First-principles data

ωB97M-V//ωB97X-D3(BJ) predicts that the gas-phase dissociation CuF(vtms)⁺ (rearranged) → Cu(vtms) + F⁺ (vtms: vinyltrimethylsilane) (remark: not checked against measurements; the double hybrid and the other functionals disagree) has a D(0 K) of 14.48 eV.

ωB97M-V//ωB97X-D3(BJ) gives the gas-phase dissociation ZrCl3(SMe)⁺ → ZrCl2(SMe) + Cl⁺ (remark: not checked against measurements) a D(0 K) of 8.75 eV.

ωB97M-V//ωB97X-D3(BJ) gives gas-phase decomposition of the Rh(PF3)2⁻ anion to PF3⁻ and neutral Rh(PF3) (remark: not checked against measurements) a D(0 K) of 4.07 eV.

ωB97M-V//ωB97X-D3(BJ) gives the gas-phase dissociation NbO(OMe)⁺ → Nb(OMe) + O⁺ (remark: not checked against measurements) a D(0 K) of 14.22 eV.

ωB97M-V//ωB97X-D3(BJ) predicts that the gas-phase dissociation BMe2Br⁺ → BMe2 + Br⁺ (remark: not checked against measurements) has a D(0 K) of 6.23 eV.

ωB97M-V//ωB97X-D3(BJ) gives the gas-phase dissociation Al(OiPr)⁺ → Al⁺ + OiPr (remark: not checked against measurements) a D(0 K) of 2.14 eV.

ωB97M-V//ωB97X-D3(BJ) predicts that the gas-phase dissociation CH2SiMe3⁻ → CH3Si(CH2)CH3 + CH3⁻ (parent molecule: trimethylsilylmethyl radical) (remark: not checked against measurements) has a D(0 K) of 3.12 eV.

ωB97M-V//ωB97X-D3(BJ) gives the gas-phase dissociation HfCp2(OMe)2⁺ → HfCp(OMe)2⁺ + Cp (remark: not checked against measurements) a D(0 K) of 1.69 eV.